[RPBE] a single W adatom on one layer of pseudomorphic Pt on Ru(0001) (remark: the same calculation in r2SCAN+rVV10 missed its lab check on metal adatoms; the added element's arrangement is assumed): adsorption energy relative to the free atom (negative = bound) = -4.013 eV
[ωB97M-V//PBE0-D3(BJ)] gas-phase reaction Cu(triaz) → Cu + triaz, triaz: 1,3-diisopropyltriazenido (remark: not checked against measurements): bond-breaking enthalpy at 298 K = 267.4 kJ mol⁻¹, reaction Gibbs free energy at 298 K and 1 bar = 227 kJ mol⁻¹, reaction Gibbs free energy at 500 K and 1 bar = 197 kJ mol⁻¹, reaction Gibbs free energy at 700 K and 1 bar = 168 kJ mol⁻¹
[binary-encounter-Bethe (BEB) theory on Hartree-Fock orbitals with an ωB97M-V threshold] gaseous AsH(tBu), name: (tert-butyl)hydridoarsenic (remark: not checked against measurements): total electron-impact ionization cross section Q_ion(70 eV) = 15.0 Å², total electron-impact ionization cross section Q_ion(100 eV) = 14.3 Å², total electron-impact ionization cross section Q_ion(200 eV) = 11.1 Å², total electron-impact ionization cross section Q_ion(500 eV) = 6.34 Å², total electron-impact ionization cross section Q_ion(1000 eV) = 3.81 Å²
[r2SCAN-D4//PBE0-D3(BJ)] gas-phase reaction As(iBu)Cl2 → AsCl2 + iBu: bond-breaking enthalpy at 298 K = 233.5 kJ mol⁻¹
[r2SCAN+rVV10 on rescaled rev-vdW-DF2 geometries] ferromagnetic Co(0001) with one Co atom at a depth of 1.9 Å replaced by Sb (remark: the same calculation in rev-vdW-DF2 missed its lab check on pure metals): reaction energy for substituting Sb for Co, consuming SbH3(g) and releasing 3/2 H2(g) and ferromagnetic Co(s) = -0.14 eV, segregation energy ΔE_seg referenced to a like site 4.0 Å beneath the surface (negative values favour this site) = 0.27 eV
[HSE06 (partly with r2SCAN force constants) + T-matrix and Boltzmann transport] cubic indium oxide, In-site Fe, S6-symmetric In site, charge +2, 3 unpaired electrons, no free-carrier scattering (remark: the same calculation in r2SCAN missed its lab check on dopants that give free carriers; the defect's scattering is probably a little low; leaves out scattering by the defect's spin or reorientation; the change in the bonds probably reaches beyond the atoms calculated): κph (T = 300 K, n_def = 1 × 10¹⁷ cm⁻³) = 12.8 W/m·K, 300 K lattice thermal conductivity at a defect density of 1E18 cm-3 = 12.7 W/m·K, κ_lat(300 K) at a defect concentration of 1×10¹⁹ cm⁻³ = 12.6 W/m·K, lattice thermal conductivity at 300 K for a defect concentration of 1 × 10²⁰ cm⁻³ = 11.5 W/m·K, κ_lat(300 K) at a defect concentration of 1×10²¹ cm⁻³ = 7.60 W/m·K
[harmonic transition-state theory on r2SCAN+rVV10//rev-vdW-DF2] scission of chemisorbed SiH2N(CH3)2 into adsorbed N(CH3)2 and adsorbed SiH2 on CsCl-type RuSi(110) with Ru/Si termination (remark: the same calculation in rev-vdW-DF2 missed its lab check on barriers; the saddle has no imaginary mode on a rigid slab): log10(k1/s⁻¹), forward step, T = 200 °C = 1.2, log10(k1/s⁻¹), forward step, T = 300 °C = 3.3, log10(k1/s⁻¹), forward step, T = 400 °C = 4.9, log₁₀(k_−1/s⁻¹), reverse step, per site with θ = 1 for each reacting adsorbate, T = 300 °C = 12.0
[RPBE//rev-vdW-DF2] NH3 adsorbed on Ir(111) with a precoverage of 7.8 NH nm⁻², cell cross-section 1.03 nm^2 (remark: the same calculation in rev-vdW-DF2 missed its lab check on clean surfaces): adsorption energy ΔE_ads (exothermic negative) = 0.13 eV, shift in adsorption energy vs. the clean surface (positive if weaker) = 0.86 eV
[r2SCAN] amorphous indium gallium oxide with an atomic In:Ga ratio of 3:1, In atom (bonded to 5 O; 3.19 Å from the defect) at an O vacancy (charge +2; the missing O was bonded to 2 In and 1 Ga; nearest metals In at 2.4 Å, In at 2.5 Å, Ga at 3.0 Å, In at 3.2 Å and Ga at 3.4 Å) (remark: not checked against measurements; a learned potential made the glass; without the cell's charged background, about 0.2 eV higher per unit of positive charge; with the core hole its sign may differ): initial-state In 1s core-level shift (CLS) from the mean In binding energy in the defect-free film = 0.05 eV, initial-state ΔBE(In 1s) vs. the same atom without the defect = 0.10 eV
[PBE0-D3(BJ)//ωB97X-D3(BJ)] gaseous Ru(allyl)⁺, triplet, cation of: (allyl)ruthenium (remark: the singlet is spin-contaminated, so the true gap is probably about twice this): singlet–triplet electronic energy gap (ES − ET) = 0.40 eV
[HSE06 on r2SCAN geometries] low-density amorphous InGaZnO4 (4.75 g/cm³), In atom (with a share of the trapped electrons; neighbours O at 2.16, 2.34 and 2.46 Å; nearest metal Zn at 2.99 Å; 2.49 Å from the defect) at interstitial H (charge -1; as a hydroxyl; nearest metals Ga at 2.4 Å, In at 2.5 Å, In at 2.6 Å, In at 2.8 Å and Ga at 3.0 Å) (remark: such values missed their lab check, which had only other elements; a learned potential made the glass; it may ionize in a larger cell; metals trap two of the electrons, and in HSE06 such forms are almost never as stable as charge +1): nuclear quadrupole interaction constant C_Q(¹¹⁵In) = -339 MHz, ηQ = 0.34
[r2SCAN-D4//ωB97X-D3(BJ)] the reactant complex of the gas-phase ligand exchange TiBr4 + SiH3N(CH3)2 → Ti(N(CH3)2)Br3 + SiH3Br, singlet (remark: not checked against measurements): enthalpy relative to the separated reactants at 298 K = -25.5 kJ mol⁻¹
[r2SCAN-D4//ωB97X-D3(BJ)] gaseous Ru(PF3)3, name: tris(trifluorophosphine)ruthenium (remark: not checked against measurements; a ground state's spin is unsure): ionisation energy (vertical) = 8.35 eV, adiabatic ionization energy (AIE) = 7.38 eV, vertical electron affinity (VEA) = 1.88 eV, EA_adiab = 2.58 eV
[RPBE on rescaled rev-vdW-DF2 geometries] Pt substituting for one Pd atom at a depth of 4.5 Å in Pd(111) (remark: the same calculation in rev-vdW-DF2 missed its lab check on pure metals): E_sub (Pt replacing Pd, solid Pt and Pd as references) = -0.08 eV
[r2SCAN+rVV10] Re_Pt in free-standing monolayer 1T-PtSe2 (remark: not checked against measurements): formation energy when neutral (from hcp Re and fcc Pt) = 1.35 eV
[r2SCAN+rVV10] W(110) with 0.9 Cl per nm² on its terrace, etch step *WCl3 + *Cl → WCl4(g) (the W is an adatom, and takes Cl from the terrace), 1.13 nm² cell (remark: the open-shell product is less sure): zero-point energy correction to the reaction energy, products separated = -0.05 eV
[r2SCAN ΔSCF on r2SCAN+rVV10 geometries] hydroxylated α-cristobalite SiO2(101) (single silanols, 4.9 OH/nm²), Hf atom (in C12H29HfN3; bonded to 3 N, and to 2 O of the surface) of the adsorbed product of the step O-Hf(NEt2)3* + H → O-Hf(NEt2)2(NEtCHMe)* + H2 (earlier: Hf(NEt2)4 binds at O-H and loses NEt2 as HNEt2), adsorption density 0.61 nm⁻² (remark: its lab check passed, but had no case like this; its calibration, in a metal, may not carry over; the product may have lower forms; less sure for a transition metal in a compound): Hf 4f7/2 BE (vs. E_vac of the adsorbate-free surface, one-point calibration to experiment) = 20.81 eV
[LAK with a full core hole on r2SCAN geometries] non-crystalline In–Ga–Zn oxide with [In]:[Ga]:[Zn] = 10:1:1, O atom (neighbours Zn at 1.92 Å (which has 4 O), In at 2.07 Å (6 O), In at 2.11 Å (6 O)), sample 3, generated by quenching, no defect introduced, smeared by 1 eV, energy axis anchored to the peak position measured for ZnO (remark: such values missed their lab check; a learned potential made the glass): O K-edge onset energy (σ = 0.25 Mb) = 530.86 eV, absorption-weighted mean photon energy ⟨E⟩ at the O K edge from 528 to 548 eV = 538.44 eV, energy of the 1st of 3 peaks in the oxygen K-edge X-ray absorption spectrum = 532.8 eV, O K-edge XAS peak position (peak 2 of 3) = 535.7 eV, photon energy at the 3rd of 3 O K-edge absorption maxima = 538.2 eV
[r2SCAN+rVV10 on rescaled r2SCAN geometries] orthorhombic molybdenum mononitride (Pnma), one H atom captured by the Mo monovacancy, H adjacent to 1 N, relative to the defect-free crystal and gas-phase H2, pure Mo as reservoir for the removed Mo (remark: not checked against measurements; the defect's cell may have distorted, which slightly raises its energy): solution energy without ZPE correction = 1.46 eV, solution energy including r2SCAN zero-point energy = 1.63 eV
[r2SCAN with semicore states] non-crystalline In–Ga–Zn oxide with [In]:[Ga]:[Zn] = 2:1:1, O atom (bonded to 3 In and 1 Zn at 2.06 to 2.29 Å), non-defective cell, melt-quench realization 5 (remark: such values missed their lab check; a learned potential made the glass; the sign means little, as η is near 1): ¹⁷O quadrupole coupling C_Q (eQV_zz/h) = 3.02 MHz
[ωB97X-D3(BJ)] gaseous Ti(NH2)2(NMe2)⁺, singlet, cation of: diamido(dimethylamido)titanium: Ti partial atomic charge (Hirshfeld) = 0.83 e, q_Hirshfeld per amido ligand = -0.01 e, sum of Hirshfeld atomic charges in the dimethylamido ligand = 0.18 e
[r2SCAN] amorphous In-Ga-Zn oxide (In:Ga:Zn = 5:1:6), In atom (bonded to 6 O; 3.80 Å from the defect) at an O vacancy holding one H (charge -1; as H on metal; the missing O was bonded to 1 In, 1 Ga and 1 Zn; nearest metals In at 1.7 Å, In at 2.0 Å, In at 2.3 Å, Zn at 2.3 Å and Zn at 3.7 Å) (remark: not checked against measurements; a learned potential made the glass; the structure isn't a minimum in HSE06; metals trap two of the electrons, and in HSE06 such forms are almost never as stable as charge +1; without the cell's charged background, about 0.2 eV higher per unit of positive charge; with the core hole its sign may differ): initial-state In 1s core-level shift (CLS) from the mean In binding energy in the defect-free film = -0.32 eV, initial-state ΔBE(In 1s) vs. the same atom without the defect = 0.03 eV
[ωB97M(2)//PBE0-D3(BJ)] gas-phase reaction Y(NMe2)3 → Y(NMe2)2 + NMe2 (remark: not checked against measurements): bond-breaking enthalpy at 298 K = 338.2 kJ mol⁻¹
[r2SCAN] cubic aluminum (Fm-3m), (111) cleavage through a layer of interstitial He, Γ_He = 3.63 nm⁻² (1 per 4 primitive 2D cells), cell charge q = 0, cleaved between atomic planes spaced by 2.30 Å (remark: the guests by themselves already part the crystal): cleavage stress σ at an opening of 2.2 Å (unrelaxed) = 1.01 GPa